Simulation summary

According to r2SCAN meta-GGA, S_Sb substitutional defect at a 30° Shockley partial with Al core in AlSb (F-43m) (Burgers vector 1/6⟨112⟩, line along ⟨110⟩, glide plane (111), core structure: glide set, with its core atoms paired along the line, one defect per 17.5 Å of line) (remark: not checked against measurements) has a bulk defect level (+1/-1) above Ev of 1.23 eV.
According to r2SCAN meta-GGA, InP (P63mc) (wurtzite structure, in shear on (0001) along [2-1-10], other stresses relaxed) has a change in volume when sheared to 1.4% strain of 0.0 %, a change in volume when sheared to 3.5% strain of 0.0 %, a change in volume when sheared to 7% strain of -0.1 %, a change in volume when sheared to 10.5% strain of -0.3 %, a change in volume when sheared to 14% strain of -0.6 % and a change in volume when sheared to 17.5% strain of -0.9 %.
At the HSE06 on r²SCAN+rVV10 geometries level, a bilayer of α-In2Se3-type Al2Te3 (fourfold side down) in AbBcA BcCaB stacking (stacking order: bottom → top, anions: uppercase) (remark: not checked against measurements; rough, as the gap is nearly or fully closed) shows a top of the valence band at 0.26 of the distance from Γ to M referred to the vacuum level above of -6.032 eV, a projected weight of the highest-energy valence band state on layer 1 from the bottom of 0.00 %, a projected weight of the highest-energy valence band state on layer 2 from the bottom of 100 %, an energy of the conduction band bottom at 0.96 of the Γ-to-M distance, measured from the vacuum level above of -5.958 eV, a contribution of layer 1 from the bottom to the conduction band minimum of 97 % and a contribution of layer 2 from the bottom to the conduction band minimum of 3 %.
According to RPBE//r²SCAN+rVV10, the reaction Cl(g) → Cl(surface) on Cl-adsorbed Ru(10-10) (θ = 13.1 Cl/nm², initially adsorbate-free surface) (A = 0.92 nm² per surface cell) (remark: r2SCAN+rVV10 missed its lab check; a rebuilt layer, which a real surface needn't reach; r2SCAN+rVV10's magnetism here may be an artefact) has a ΔEr averaged over coverage from 0 to this value of -2.56 eV.
At the rev-vdW-DF2//r²SCAN+rVV10 level, the reaction O-Ni(iPr-amd)* + N2H4 → O-Ni(NHNH2)* + HiPr-amd (co-reactant's ligand exchange; following O-H* + Ni(iPr-amd)2 → O-Ni(iPr-amd)* + HiPr-amd; the grafted Ni is bonded to one O and one OH of the surface; iPr-amd = N,N'-diisopropylacetamidinato) on SiO2(101) surface (α-cristobalite) bearing 4.9 OH/nm² as single silanols (lateral cell area of 1.63 nm²) (remark: r2SCAN+rVV10 missed its lab check on barriers; a higher saddle may lie on the way; a spin crossing wasn't calculated; the reference surface isn't in its lowest form; the reference surface relaxed to a lower form; the surface rearranged as it relaxed) shows a ΔE‡ (from the adsorbed state) of 0.82 eV, a saddle-point energy relative to the separated reactants of -0.97 eV and a reverse activation energy from the adsorbed products of 0.21 eV.
At the r2SCAN meta-GGA level, an O atom (neighbours In at 2.02 Å (which has 5 O), In at 2.05 Å (5 O), In at 2.19 Å (6 O); 2.14 Å from the defect) at an O vacancy (charge +2; the missing O was bonded to 4 In; nearest metals In at 2.3 Å, In at 2.3 Å, In at 2.5 Å, In at 2.7 Å and Ga at 3.8 Å) in non-crystalline In-Ga oxide of metal composition In:Ga = 2:1 (remark: not checked against measurements; a learned potential made the glass; without the cell's charged background, about 0.2 eV higher per unit of positive charge; with the core hole its sign may differ) shows an initial-state oxygen 1s core-electron binding energy minus its mean value in the film without defects of -0.28 eV and an initial-state O 1s core-level binding energy shift relative to the same atom in the defect-free structure of -0.90 eV.
At the LAK ΔSCF on r²SCAN geometries level, an O atom (bonded to 2 Ti at 2.02 Å and 2 Zr at 2.08 to 2.80 Å; 2.3 Å from the defect's centre; 1.4 Å outside the electrode's outer plane that the polarization points away from) at interstitial F (2.1 Å into the orthorhombic Hf0.5Zr0.5O2 from the electrode's outer plane that the polarization points away from) in a stack of TiN(111)–orthorhombic Hf0.5Zr0.5O2–TiN(111) sandwich structure with its oxygen content raised by 5.6 atoms/nm² (remark: atoms' shifts narrowly missed their lab check; one small model of the interface; the oxide has a head-to-head domain wall; the shift's zero is unsure by a few tenths of an eV) shows an O 1s binding-energy shift relative to the defect-free orthorhombic Hf0.5Zr0.5O2 mean line, 3–5.5 Å from the metal interface of -1.36 eV.
According to r²SCAN ΔSCF on r²SCAN+rVV10 geometries, a C atom (in a molecule with no bond to the surface; bonded to H, 2 C and Hf; one of 5 alike) of intact adsorbed HfCp(NMe2)3 on (0001) face of beta-Si3N4 bearing 6.0 NH2 and 6.0 NH species per square nanometre (areal coverage of 0.67 per square nanometer) (remark: not checked against measurements) has a C 1s ΔBE relative to C bound to H, 2 C and Hf in gaseous CpHf[N(CH3)2]3 of -0.78 eV, an initial-state part of the C 1s shift (relative to C bonded to H, 2 C and Hf in gaseous HfCp(NMe2)3) of -0.02 eV and a C 1s final-state (relaxation) shift relative to C bonded to H, 2 C and Hf in gas-phase CpHf(NMe2)3 of -0.76 eV.
According to RPBE//rev-vdW-DF2, SiH2I2* dissociation to SiH2I* + I* over Ti-precovered (17.6 nm⁻²), Si-terminated C54-TiSi2(111) (lateral cell area: 1.36 nm²) (remark: no saddle, as the path falls straight to the products; a reactant or product has no intact minimum; further bonds break past the saddle) has an apparent barrier along the proposed path, referenced to the gas-phase reactant of -0.46 eV.
At the RPBE level, W substitution for Al at the coincidence-lattice interface between Al3Sc(111) and O-terminated α-quartz SiO2(0001) (one solute per 0.87 nm² of interface, lattice-matched at 3:4 surface cells with a 30° twist, mismatch strain of 1.7% and 1.7% taken up by SiO2) (remark: not checked against measurements; an idealized interface, with no sites tried inside the SiO2; the partner has distorted; a lower structure may exist) shows a solute segregation energy to the energetically preferred site from a substitutional site in bulk Al3Sc (negative if bound) of -0.35 eV.
According to PBEsol (partly with r²SCAN force constants) + T-matrix and Boltzmann transport, Fe on Ga's site in β-Ga2O3 (C2/m) (octahedral Ga site, charge +1, 2 unpaired electrons, no free-carrier scattering, 1e20 defects/cm³, averaged over directions) (remark: the same calculation in r2SCAN missed its lab check on dopants that give free carriers; the defect's scattering is probably a little low; leaves out scattering by the defect's spin or reorientation; the change in the bonds probably reaches beyond the atoms calculated; probably a little high, from the phonon mesh; sensitive to a small gap between the defect's levels) has a relative decrease in lattice thermal conductivity κL at 300 K of 5.4 % and an excess thermal resistivity at 300 K of 3.4 m K/kW.
At the r2SCAN meta-GGA level, cleavage along the (100) plane of Ni3Si (Pm-3m) (L1₂ structure, cleaved between planes 1.73 Å apart, mixed Ni–Si termination on one face and pure Ni on the other) shows an areal density of broken bonds of 66.7 per nm² and a constrained (uniaxial-strain) modulus M normal to the plane of 360 GPa.
According to HSE06 hybrid DFT, C on O's site next to interstitial H in bixbyite In2O3 (Ia-3) (charge 0, spin 1/2, about C1 symmetry, nucleus: H with 1 C at 1.10 Å, part of the defect, 1.1 Å from the atom with the most spin) (remark: this charge is never the stable one) has an isotropic ¹H HFCC a_iso of -38.2 MHz, a ¹H dipolar hyperfine coupling T (A∥ = a_iso + 2T) of -15.8 MHz, a local spin population from Voronoi analysis of 0.066 electrons, a net s-electron spin within the atom's projector augmented-wave sphere of -0.009 electrons and a p-projected spin magnetization within the atom's PAW sphere of 0.006 electrons.
At the LDA + Kubo-Greenwood on PBEsol geometries level, Re randomly substituted for Ni in AlNi (Pm-3m) (c = 11.8/100 per lattice site, or 24% relative to Ni sites only, static ions, directional average) shows a ρ0 of 83.1 uOhm cm and a specific residual resistivity of the defects ρ0/c of 7.0 μΩ cm per % of sites.
According to r²SCAN ΔSCF, a pair made of a vacancy on the N sublattice and substitutional Li on the Ga site in GaN (charge +1, atom: Ga with 3 N at 1.86 to 1.88 Å, 2.3 Å from the defect) (remark: such values missed their lab check, which had only other elements) has a ΔEB(Ga 2p) relative to the perfect crystal of 1.34 eV, an initial-state contribution to the Ga 2p core-level shift relative to the perfect crystal of 1.48 eV and a core-hole screening component of the gallium 2p XPS chemical shift vs. the defect-free crystal of -0.14 eV.
According to r2SCAN meta-GGA, an In atom (bonded to 5 O; 2.90 Å from the defect) at interstitial H (charge -1; as a hydroxyl; nearest metals Ga at 2.3 Å, In at 2.7 Å, Zn at 2.7 Å, In at 2.9 Å and In at 3.0 Å) in amorphous In-Ga-Zn-O (In:Ga:Zn = 2:1:3) (remark: not checked against measurements; a learned potential made the glass; the structure isn't a minimum in HSE06; it may ionize in a larger cell; metals trap two of the electrons, and in HSE06 such forms are almost never as stable as charge +1; without the cell's charged background, about 0.2 eV higher per unit of positive charge; with the core hole its sign may differ) has an initial-state indium 1s core-electron binding energy minus its mean value in the film without defects of 0.23 eV and an initial-state In 1s core-level binding energy shift relative to the same atom in the defect-free structure of 0.04 eV.
At the HISS level, interstitial O atom in the vicinity of the a-Al2O3/a-SiO2 interface (0.3 Å into the amorphous SiO2 from interface 2, bonded to 1 Al + 1 O + 1 Si at charge 0, bonded to 3 Al at charge -2) (remark: one site in one model; its depth differs with its charge; the same calculation in HSE06 missed its lab check) shows a Hubbard U of the defect level, U_eff, with q = -1 as the middle charge state of -0.85 eV.
According to PBEsol on HSE06 geometries, F on O's site next to Ge on Al's site in α-Al2O3 (R-3c) (charge +1, spin 1/2, about C1 symmetry, nucleus: O with 3 Al at 1.85 to 1.99 Å and 1 Ge at 1.89 Å, 1.89 Å from the atom with the most spin) (remark: this charge is never the stable one) has a Fermi contact hyperfine coupling a_iso of ¹⁷O of -88.9 MHz, a ¹⁷O anisotropic HFCC A_aniso (A∥ = A_iso + 2A_aniso) of -18.4 MHz, a ¹⁷O quadrupole coupling constant of 3.05 MHz and a local spin population from Voronoi analysis of 0.112 electrons.
According to r2SCAN meta-GGA, an O atom (bonded to 4 In; 2.88 Å from the defect) at interstitial H (charge -1; as H on metal; nearest metals In at 1.7 Å, In at 1.8 Å, In at 2.7 Å, Zn at 3.4 Å and Zn at 3.6 Å) in amorphous In-Zn oxide (In:Zn = 5:1) (remark: such values missed their lab check; a learned potential made the glass; usually not the lowest form at this charge) has a NQCC C_Q for ¹⁷O of 1.93 MHz and a quadrupolar asymmetry of 0.23.
According to PBEsol on rescaled r²SCAN geometries, the Mn-Ti complex formed by replacing two Al atoms with one Mn and one Ti in Al (Fm-3m) (periodic simulation cell of 108 sites) (remark: the same calculation in r2SCAN missed its lab check on indium's pairs in Cu and Ag; may not be converged with the k-mesh) has a binding energy of the lowest-energy configuration found (positive = attractive) of 0.064 eV.
At the HSE06 (partly with r²SCAN force constants) + T-matrix and Boltzmann transport level, substitutional Rh on the Ge site in zinc-blende GeSi (ordered model, charge q = 0, spin moment 1 μB per defect, n_def = 1×10²⁰ cm⁻³) (remark: the same calculation in r2SCAN missed its lab check; leaves out scattering by the defect's spin or reorientation; rough, as its electronic state depends on the k-points; the real, disordered material conducts heat much less well) shows a ⟨τph-def⁻¹⟩ at 0.5 THz (IFC perturbation only) of 0.85 ns⁻¹, a ⟨τph-def⁻¹⟩ at 1 THz (IFC perturbation only) of 71 ns⁻¹, a ⟨τph-def⁻¹⟩ at 1.5 THz (IFC perturbation only) of 210 ns⁻¹, a ⟨τph-def⁻¹⟩ at 2 THz (IFC perturbation only) of 48 ns⁻¹, a ⟨τph-def⁻¹⟩ at 3 THz (IFC perturbation only) of 62 ns⁻¹ and a ⟨τph-def⁻¹⟩ at 4 THz (IFC perturbation only) of 67 ns⁻¹.
According to r2SCAN meta-GGA, the recoil ejection of F from the surface of (100)-oriented Si (2×1 reconstruction, starting termination of one H per dimer atom, subsequent HF uptake of 3.4 nm⁻²) (PKA: outermost F with 1 F–Si bond to the surface, direction: outward normal, cell: 1.18 nm², temperature: 0 K) (remark: this method missed its lab check on differences between elements' cohesive energies) has a rigid dissociation energy for loss of neutral F (no atoms relaxed) of 6.74 eV.
According to HISS, near-interfacial oxygen vacancy in the HfO2/Ge(001) system (2.4 Å into the amorphous HfO2 from interface 1, the upper (001) face of Ge against HfO2, total charge +1, reaction: H in the O vacancy → the vacancy + H on a nearby anion) (remark: one path at one site in one model; the vacancy has moved by the end; more than one step, with one saddle converged; a lower spin state wasn't relaxed; not checked against measurements) has an activation energy of the reverse reaction of 3.26 eV.
At the TASK on r²SCAN geometries level, bulk ZnSe (F-43m) in which 3.12% of the zinc sites are occupied by sodium (impurity density 6.9×10²⁰ cm⁻³) (non-SOC calculation, ordered array of neutral impurities, host at its undoped r2SCAN lattice constants) (remark: the same calculation in HSE06 missed its lab check) shows an upward shift of the absorption onset energy of 0.281 eV, an optical (conductivity) effective mass of holes of 0.787 m₀ and a bare plasma energy of 1.10 eV.
According to r²SCAN+rVV10, the reaction AlCl3(g) → AlCl2* + Cl* (dissociative adsorption; AlCl2 goes to the N rest atom and Cl to the Al adatom) at an adatom and the nearest rest atom (bare Al and bare N) on clean AlN(000-1)-(2×2) surface with Al adatoms (lateral cell size 1.00 nm²) (remark: not checked against measurements) has an initial-state adsorption energy ΔE_ads (negative if energetically favourable) of -5.37 eV and a reaction energy relative to the separated reactants of -6.10 eV.
According to HISS, F on O's site in amorphous In-Ga-Zn oxide (In:Ga:Zn = 5:1:6) (at an O site originally bonded to In at 2.14 Å, In at 2.20 Å, In at 2.21 Å) (remark: a learned potential made the glass; not checked against measurements; one site in one model) has a Fermi level, counted upwards from the conduction band minimum, at which the ion takes two electrons and parts into a neutral O vacancy and a distant ion (charge +1) of 0.29 eV.
At the RPBE//rev-vdW-DF2 level, the elementary step SiClF* → SiF* + Cl* on the Si-terminated (210) surface of HfSi (cell with b < c < a) shows an Ea from the adsorbed reactant of 0.18 eV.
At the r2SCAN meta-GGA level, a Zn atom (neighbours O at 1.90, 1.96 and 2.00 Å; H at 1.64 Å; nearest metal Zn at 2.70 Å; 1.64 Å from the defect) at an O vacancy with one H 3.1 Å away (charge -1; as H on metal; the missing O was bonded to 1 In, 1 Ga and 2 Zn; the metals nearest to the vacant site are In at 1.7 Å, In at 2.1 Å, Zn at 2.2 Å, Ga at 2.7 Å and Zn at 3.2 Å) in amorphous In-Ga-Zn-O (In:Ga:Zn = 1:1:2) (remark: not checked against measurements; a learned potential made the glass; metals trap two of the electrons, and in HSE06 such forms are almost never as stable as charge +1; includes a lasting rearrangement of the glass; without the cell's charged background, about 0.2 eV higher per unit of positive charge; with the core hole its sign may differ) shows an initial-state zinc 1s core-electron binding energy minus its mean value in the film without defects of 0.27 eV and an initial-state Zn 1s core-level binding energy shift relative to the same atom in the defect-free structure of 0.09 eV.
According to RPBE, diffusion of the pair of substitutional Cu and a vacancy on Rh sites along the Σ3 (111)[1-10] symmetric tilt grain boundary in CsCl-type RhAl (remark: not checked against measurements) has an energy change on moving the defect from bulk RhAl to the boundary (negative if energetically favourable) of -0.89 eV.
According to HSE06 hybrid DFT, a pair made of substitutional Lu on the Hf site and substitutional In on the Hf site in m-HfO2 (net magnetization 0 μB (q = 0), 1 μB (q = -1)) (remark: one charge is never the lowest (negative U); such values missed their lab check) has a Franck–Condon shift dFC in charge state -1, from the geometry of charge state 0 of 4.08 eV.
At the harmonic transition-state theory on optB88-vdW//rev-vdW-DF2 level, Rh(acac)(CO)2(a) → Rh(CO)2(a) + acac(a) on Al-covered Rh(211), 5.6 Al per nm² (1.78 nm² cell, acac: acetylacetonate) (remark: the same calculation in rev-vdW-DF2 missed its lab check on clean surfaces' barriers; it may split as it lands; the barrier may be too high, as the path starts above the reactants' lowest state; may be too fast, as any rise to the separated fragments isn't counted; further bonds break past the saddle) shows a log10 of the forward rate coefficient in s⁻¹ at 200 °C of -3.0, a log10 of the forward rate coefficient in s⁻¹ at 300 °C of 0.1 and a log10 of the forward rate coefficient in s⁻¹ at 400 °C of 2.2.
At the r2SCAN meta-GGA level, an In atom (bonded to 6 O at 2.11 to 2.40 Å) in non-crystalline In-Zn oxide of metal composition In:Zn = 1:2 (melt-quench model no. 4, without defects) (remark: such values missed their lab check, which had only other elements; a learned potential made the glass) shows a ¹¹⁵In nuclear quadrupole coupling constant (C_Q) of -189 MHz and a quadrupolar asymmetry of 0.80.